Crystal, Space group, Theory, Remark, Formation enthalpy [eV per atom]
Ga2AlSb2As, C2221, SCAN, doubtful: it includes the strain energy of another functional's geometry, -0.25
Au4Ag4Cd, I4/mmm, MACE-MPA-0 (machine-learned potential), -, -0.09
Be3Hg5S7Se, P3m1, HSE06, doubtful: it includes the strain energy of another functional's geometry, -0.41
ZnHg2STe2, P3m1, GGA-PBEsol, -, -0.19